{"compound": "Sc₃Zr₂N₄", "space_group": "R-3m, No. 166", "system": "(10-11) surface, film thickness 11.0 Å", "method": "LDA", "density of states within about 0.2 eV of the Fermi level [states/eV per atom]": 0.518}
{"compound": "La₅Si₂Sb", "space_group": "Fmmm, No. 69", "system": "Ga on the Si site (Ga(Si)), 1 in every 8 substituted", "method": "GGA-PBEsol", "density of states within about 0.4 eV of the Fermi level [states/eV per atom]": 1.184}
{"compound": "CaMgIn", "space_group": "P-62m", "system": "(10-10) surface, 20.7 Å film", "method": "r2SCAN+SOC", "work function [eV]": 3.1}
{"compound": "HgP2", "space_group": "Pna21", "method": "GGA-PBEsol", "remark": "doubtful", "mean electron effective mass [electron masses]": 0.23}
{"compound": "Nb₄ZnAlC₂", "space_group": "P-6m2, No. 187", "system": "Zr on the Nb site (Zr(Nb)) (site 1 of 2), 1 in every 16 substituted", "method": "HSE", "substitution energy [eV]": -0.3}
{"compound": "Sc₄PdGa₃", "space_group": "P4/mmm, No. 123", "system": "neutral missing Sc atom (v(Sc)) (14-fold site), 32-atom simulation cell", "method": "TM", "density of states within about 0.4 eV of the Fermi level [states/eV per atom]": 0.566}
{"compound": "Ge₂Si₂C", "space_group": "Cm, No. 8", "method": "r²SCAN", "density of states within about 0.4 eV of the Fermi level [states/eV per atom]": 0.038}
{"compound": "ScMnAsO", "space_group": "P4/nmm, No. 129", "method": "LDA", "density of states within about 0.4 eV of the Fermi level [states/eV per atom]": 0.489, "spin polarisation near the Fermi level [%]": -11.14, "largest spin moment on one atom [μB]": 1.740}
{"compound": "FeNi₃B₂", "space_group": "Fmm2, No. 42", "method": "optB86b-vdW", "net magnetic moment [μB per atom]": 0.3}
{"compound": "Cd₃Zn₃S₂TeSe₃", "space_group": "Pm, No. 6", "method": "HSE", "calculated band gap [eV]": 1.7}
{"compound": "TaRuCoZn", "space_group": "F-43m, No. 216", "system": "(1 1 0) surface, film thickness 12.7 Å", "method": "GGA-PBEsol", "surface energy [J/m²]": 2.7}
{"compound": "Pt2CuGa", "space_group": "I4/mmm", "system": "(100) surface, 4.0 Å film", "method": "HSE", "calculated band gap [eV]": 0.0}
{"compound": "Bi₃PS₃", "space_group": "P2₁/m, No. 11", "system": "neutral Bi on the P site (Bi(P)), 28-atom simulation cell, with respect to the elemental phases", "method": "HSE", "remark": "doubtful: it includes the strain energy of another functional's geometry", "formation energy [eV]": 0.7}
{"compound": "La₃Ir₇Pd₂", "space_group": "C2/m, No. 12", "system": "Ag on the Ir site (Ag(Ir)) (6-fold site), 1 in every 21 substituted", "method": "r²SCAN", "lattice constant a [Å]": 9.304, "lattice constant b [Å]": 5.373, "lattice constant c [Å]": 9.460, "mean distance from the doped site to its 6 nearest neighbours [Å]": 2.784, "change in volume per atom [%]": 0.535}
{"compound": "NbSiC₂", "space_group": "Pmn2₁, No. 31", "method": "r²SCAN", "density of states within about 0.4 eV of the Fermi level [states/eV per atom]": 0.415}
{"compound": "ordered SrMg₀.₅Zn₀.₅", "space_group": "P4/mmm, No. 123", "method": "HSE", "calculated band gap [eV]": 0.0}
{"compound": "In₂GaP₂As", "space_group": "Cm, No. 8", "system": "neutral In on the Ga site (In(Ga)) (next to 1 As and 3 P), 36-atom simulation cell, with respect to the elemental phases", "method": "MACE-MPA-0 (machine-learned potential)", "formation energy [eV]": 0.2}
{"compound": "Ba₅Nb₄O₁₅", "space_group": "P-3m1, No. 164", "method": "HSE", "lattice constant a [Å]": 5.788, "lattice constant c [Å]": 11.81, "density [g/cm³]": 6.293, "mean distance to the nearest neighbour [Å]": 2.086, "mean distance from Ba to its 12 nearest neighbours [Å]": 2.911, "experimental value": "a = 5.79, c = 11.75 Å (Ba5Ta4O15 type)"}
{"compound": "PtPd₂Cu", "space_group": "Cmcm, No. 63", "system": "(0 0 1) surface, film thickness 7.6 Å", "method": "r2SCAN+rVV10", "remark": "doubtful: it includes the strain energy of another functional's geometry", "surface energy [J/m²]": 2.1}
{"compound": "MnCoFePt₅Pd₂Ni₂", "space_group": "Pm, No. 6", "method": "MACE-MPA-0 (machine-learned potential)", "transverse speed of sound in a polycrystal [km/s]": 2.280, "elastic Debye temperature [K]": 314.7}
{"compound": "Sn2Ge3Se2Te3", "space_group": "R3m", "system": "(11-20) surface, 6.3 Å film", "method": "GGA-PBEsol", "calculated smallest direct gap [eV]": 0.540}
{"compound": "Ba₄NiSbO₈", "space_group": "P2/m, No. 10", "system": "Lu on the Ba site (Lu(Ba)) (site 2 of 2), 1 in every 8 substituted", "method": "CAM-B3LYP", "calculated widest gap near the Fermi level [eV]": 2.877, "calculated gap between filled and empty levels [eV]": 0.000, "net spin moment of the cell [μB]": 3, "largest spin moment on one atom [μB]": 1.513}
{"compound": "TiMo₂Si₂C₅", "space_group": "P3m1, No. 156", "system": "Ga on the Si site (Ga(Si)) (site 1 of 2), 1 in every 8 substituted", "method": "LDA", "remark": "doubtful: it includes the strain energy of another functional's geometry", "substitution energy [eV]": 1.5}
{"compound": "La₃MnAlS₇", "space_group": "P6₃, No. 173", "method": "r²SCAN", "remark": "not the ground state", "largest spin moment on one atom [μB]": 4.404}